DFT results

Crystal; System; Method; Remark; Result
SiH3N(CH3)2 adsorbed on Si-terminated IrSi(011) (axes b < a < c) precovered with 3.8 N(CH3)2 per nm²; simulation cell of 1.57 nm² in the surface plane; rev-vdW-DF2; "this method missed its lab check on clean surfaces; the layer rearranges into a higher form than its reference, and a lower one may exist; it may split as it lands"; adsorption energy E_ads (negative = bound) -0.49 eV
gas-phase dissociative ionization e⁻ + Ir(NMe2)3 → Ir(NMe2)2 + NMe2⁺ (rearranged) + 2 e⁻; -; ωB97M-V//ωB97X-D3(BJ); not checked against measurements; Eth (thermochemical, 0 K) 8.65 eV
adsorbate-free TiC(100); ordered monolayer of the thiol C12H26S (R-SH → RS* + ½ H2, R = dodecyl), Γ = 5.36 molecules nm⁻², 1/cell; BEEF-vdW on rev-vdW-DF2 geometries; "this kind of calculation missed its lab check; such changes were mostly too negative"; work function shift relative to the uncoated surface -2.00 eV
intermediate for Hf-O bond breaking in HfO₂ wet etching by aqueous F⁻ (cluster model Hf(OH)F₂-OHf(OH)₃); "3 further explicit waters, etchant at 1 mol/L, a path on which the metal first binds the new group; at this point: with the bond whole and a new group other than water on the metal"; ωB97M-V/SMD//B3LYP-D4; -; "Wiberg index of the scissile Hf–O bond to the leaving group 0.46; q_IAO(central Hf) 1.81 e; net atomic charge of the leaving O from IAO population analysis -0.83 e"